Simulation summary

Compound	Symmetry	Case	Functional	Remark	Binding energy Eb between the vacancy and the I interstitial (zero-point vibrations omitted, positive if binding is favourable) [eV]	Trapping energy of interstitial iodine at the vacancy (positive if trapping is favourable, including r2SCAN zero-point energy) [eV]
hexagonal TaN	P-62m	iodine trapped by the nitrogen vacancy, iodine with 5 Ta and 6 N in its coordination shell	r2SCAN+rVV10 on rescaled r2SCAN geometries	not checked against measurements; the small cell strains the interstitial, raising its energy; the small cell strains the trapped impurity, raising its energy	3.59	3.58
cubic TaC	Fm-3m	iodine trapped by the carbon vacancy, iodine with 6 Ta and 12 C in its coordination shell	r2SCAN+rVV10 on rescaled r2SCAN geometries	not checked against measurements; the small cell strains the interstitial, raising its energy; the small cell strains the trapped impurity, raising its energy	5.45	5.44